Calculated properties

- Cd₄SeTe₃ [Cm], +1.2% biaxial strain in the (100) plane: PW91 effective mass of electrons 0.05 m₀
- SnS₂O₆ [Pa3̄]: AM05 calculated direct gap Eg,dir 2.156 eV
- In2Fe2CSe [P4mm], -0.8% biaxial strain in the (001) plane: PBEsol cell length a 3.542 Å, unit-cell edge length c 8.216 Å, calculated density 6.963 g/cm3, mean NN distance 2.325 Å, minimum distance from In to its nearest neighbors 2.813 Å, longest In–neighbour distance in the first coordination sphere 3.726 Å
- CrI₂, sheet: HSE06 calculated band-gap energy 2.4 eV
- BaSb2O6 [P-31m], +2.4% biaxial strain in the (0001) plane: GW (G₀W₀@PBE) calculated band-gap energy 4.2 eV
- InNaS₂ [R3̄m], +2% biaxial strain in the (0001) plane: PBEsol calculated band-gap energy 1.8 eV [measured: unstrained InNaS2 (R-3m): band gap = 2.3 eV]
- Ag₂BC₂ [I4/mmm]: PBE atomic volume 13 A^3/atom
- MgGeO₂ [P4/nmm]: LDA (remark: doubtful; without LO-TO splitting) top zone-centre optical mode 760 cm^-1